Formula; Space group; Functional; Voigt–Reuss–Hill shear modulus [GPa]; VRH-averaged elastic modulus E [GPa]; ν (Hill average); Longitudinal sound speed in the polycrystalline material [km/s]; Polycrystalline transverse sound velocity [km/s]; θ_D from the mean sound velocity [K]
IrPdSi2; Pmm2, no. 25; PET-OMat-S (machine-learned potential); 66.34; 177.6; 0.339; 5.102; 2.519; 348.6